Computed values

Compound  Symmetry  Case  Method  Remark  Result
hydroxylated hexagonal La<sub>2</sub>O<sub>3</sub>(0001) (10.0 OH/nm²)  -  surface O atom (bonded to H and 2 La, and to Hf of the adsorbate; 0.2 Å above the adsorbate-free surface's top heavy atom) beside the adsorbed product of the step O-Hf(NEtMe)3* + H2O → O-Hf(NEtMe)2(OH)* + HNEtMe (earlier: Hf(NEtMe)4 binds at O-H and loses NEtMe as HNEtMe), surface coverage 0.83 nm⁻²  HSE06 ΔSCF on r²SCAN+rVV10 geometries  its lab check passed, but had no case like this; one of several forms of this termination; the surface is metastable, as it has a lower form; the substrate's O line converged slowly; the product may have lower forms; a little less sure, as it converged slowly  ΔE<sub>B</sub>(O 1s) relative to the substrate line 3.08 eV
hydroxylated (0001) surface of wurtzite ZnO with 5.6 bridging OH groups per nm²  -  N atom (in C5H14NOSn; bonded to 2 C and Sn, and to Zn of the surface) of the adsorbed product of the step O-Sn(iPr)(NMe2)2* + H2O → O-Sn(iPr)(NMe2)(OH)* + HNMe2 (earlier: Sn(iPr)(NMe2)3 binds at O-H and loses NMe2 as HNMe2), surface coverage 0.92 nm⁻²  PBEsol ΔSCF on r²SCAN+rVV10 geometries  its lab check passed, but had no case like this; the slab has an unscreened polarization field; the slab's own field lowers the top's lines by roughly 0.2 eV against the substrate's; the product may have lower forms  N 1s binding energy (referenced to the vacuum level of the adsorbate-free surface, calibrated to one measured line) 401.64 eV
AlH(CH<sub>3</sub>)<sub>2</sub>* → AlH(CH<sub>3</sub>)* + CH<sub>3</sub>* on the (110) face of RhAl, Al/Rh-terminated, with 7.9 CH<sub>3</sub> nm⁻² preadsorbed  -  lateral cell area: 1.01 nm²  r²SCAN+rVV10//rev-vdW-DF2  the same calculation in rev-vdW-DF2 missed its lab check on clean surfaces' barriers; the surface itself rearranges; the layer rearranges into a higher form than its reference, and a lower one may exist  forward barrier E<sub>a</sub>,fwd, referenced to the adsorbed reactant 0.96 eV; reverse barrier height, E<sub>b</sub>,rev, from products at infinite separation on the surface 1.39 eV; TS energy vs. gas-phase reactant 0.35 eV
Zn<sub>4</sub>SeS<sub>3</sub>  P-43m  Ir<sub>Zn</sub>, alloy with an ordered atomic arrangement  r²SCAN with HSE06 band edges  spin-orbit coupling matters here, and is left out; less sure for a partly filled d or f shell; the host's gap may be too narrow  ε(+/2+) − E<sub>v</sub> 0.45 eV; E<sub>c</sub> − ε(+/2+) 2.58 eV; ε(0/+) − E<sub>v</sub> 1.00 eV; E<sub>c</sub> − ε(0/+) 2.03 eV; ε(-/0) − E<sub>v</sub> 2.34 eV; E<sub>c</sub> − ε(-/0) 0.70 eV
HCOO adsorbed on a (211) rhodium surface already carrying 1.7 ethylcyclopentadienyl ligands per square nanometer  -  lateral cell area: 1.78 nm²  RPBE//rev-vdW-DF2  the same calculation in rev-vdW-DF2 missed its lab check on clean surfaces; the clean surface's cell may differ in width  ΔE<sub>ads</sub> relative to the clean surface (positive = weaker adsorption) -0.12 eV
interstitial O near the interface of amorphous Al2O3 on amorphous SiO2  -  0.5 Å into the amorphous Al2O3 from interface 2, bonded to 1 O + 1 Si at charge +1, bonded to 1 Al + 1 Si at charge -2  r2SCAN  one site in one model; the glass itself may hold the carrier; the defect moves or rebonds away from this site; the same calculation in HSE06 missed its lab check  E(0/-1) − E<sub>V</sub>, with E<sub>V</sub> of amorphous Al<sub>2</sub>O<sub>3</sub> 0.78 eV
V2AlC  P63/mmc  Fe migration by the vacancy mechanism, on Al's site, paired with a vacancy of Al  r2SCAN  -  Fe magnetic moment in the lowest-energy configuration 2.88 μB; defect-induced volume change upon relaxation, lowest-energy state -2.0 Å3; minimum Fe-V distance in the ground state 2.71 Å; minimum Fe-Al distance in the ground state 2.82 Å
HCOOH* dissociation into HCO* and OH* on Cl-precovered Ru(0001) (5.9 Cl/nm²)  -  lateral cell area: 1.02 nm²  harmonic transition-state theory on r²SCAN+rVV10//rev-vdW-DF2  the same calculation in rev-vdW-DF2 missed its lab check on clean surfaces' barriers; the barrier may be too high, as the path starts above the reactants' lowest state; any barrier to entering the layer is left out  log10 γ (reaction probability per gas-phase collision with the surface, no blocking by the layer, 300 °C) -4.1